Calculated properties

compound	space group	method	elastic constant C33 [GPa]	elastic constant C44 [GPa]	Poisson's ratio (Hill average)	longitudinal speed of sound in a polycrystal [km/s]	transverse speed of sound in a polycrystal [km/s]	elastic Debye temperature [K]
Sn2Pb9Si	P3m1	r²SCAN	57.88	12.34	0.326	2.581	1.311	129.2
Al₄CuNi₃	No. 123	PBEsol	197.3	121.2	0.310	6.527	3.425	498.2